Crystal  Space group  Functional  Magnetic moment [Bohr magnetons per atom]
intermetallic FeCo2In2Ga2  Fmmm  DFT (LDA)  0.0